1. Zn2ZrO4 (space group Fd-3m): PBEsol electron effective mass 0.37 m_e
2. strontium zincate (space group R-3m): r²SCAN electron effective mass 0.54 m_e
3. Al4P2AsSb (space group Amm2): r2SCAN+D3(BJ) electron effective mass 0.28 m_e
4. KHI2 (space group I4/mcm): sX-LDA electron effective mass 0.76 m_e
5. FrOsF6 (space group R-3): SCAN+rVV10 (remark: doubtful) electron effective mass 5.34 m_e
6. KMg4Sb3 (space group R-3m): r2SCAN+D4 electron effective mass 0.30 m_e
7. Mg2ZnS2Se (space group Cmc2_1): r2SCAN+D4 electron effective mass 0.23 m_e
8. CsIn4Br5 (space group I4/m): PBEsol electron effective mass 0.51 m_e